Simulation summary

SrLaAu₂P₂ (P3̄m1, #164), -3.6% uniaxial strain along [11-20], other dimensions held by PBEsol (remark: without LO-TO splitting) → highest zone-center phonon 297 cm⁻¹
TiCu₃Al₂ (P4/mmm, #123) by PET-OMat-S (machine-learned potential) (remark: without LO-TO splitting) → highest zone-center phonon 292 cm⁻¹
TaNbV2O10 (Amm2) by r2SCAN (remark: without LO-TO splitting) → highest zone-center phonon 998 cm⁻¹
BaPdO₃ (P6₃mc, #186), +2.4% uniaxial strain along [11-20], other dimensions held by PBEsol (remark: without LO-TO splitting) → highest zone-center phonon 597 cm⁻¹
TiZn2Si (P4/mmm), +2% biaxial strain in the (001) plane, other dimensions held by r2SCAN (remark: without LO-TO splitting) → highest zone-center phonon 304 cm⁻¹
SrHgSn (P6₃mc, #186), -1% uniaxial strain along [0001] by HSE06 (remark: without LO-TO splitting) → highest zone-center phonon 141 cm⁻¹
Sc₂SnTe (R3m, #160) by HSE06 (remark: without LO-TO splitting) → highest zone-center phonon 237 cm⁻¹
Be₄Se₃O (Amm2, #38) by r2SCAN (remark: without LO-TO splitting) → highest zone-center phonon 649 cm⁻¹
CdScS2 (R-3m), on the lattice of MgScS2 by PET-OMAD-S (machine-learned potential) (remark: without LO-TO splitting) → highest zone-center phonon 330 cm⁻¹
RbAuSe₂O₈ (P1̄, #2) by r2SCAN (remark: without LO-TO splitting) → highest zone-center phonon 970 cm⁻¹
Mg₂SeTe (R3̄m, #166), -0.5% uniaxial strain along [1-100] by PET-OMat-S (machine-learned potential) (remark: without LO-TO splitting) → highest zone-center phonon 296 cm⁻¹
EuZnSi (P6₃/mmc, #194) by r2SCAN (remark: without LO-TO splitting) → highest zone-center phonon 316 cm⁻¹
CdMg₃S₄ (Pmm2, #25) by r2SCAN (remark: without LO-TO splitting) → highest zone-center phonon 359 cm⁻¹
HgZn₄SSe₄ (R3m, #160) by MACE-MPA-0 (machine-learned potential) (remark: without LO-TO splitting) → highest zone-center phonon 295 cm⁻¹
AgCuF6 (R-3) by SevenNet-0 (machine-learned potential) (remark: without LO-TO splitting) → highest zone-center phonon 397 cm⁻¹
MoSi2-type Ti2Pd (I4/mmm), -4.5% biaxial strain in the (100) plane, other dimensions held by PBEsol (remark: without LO-TO splitting) → highest zone-center phonon 353 cm⁻¹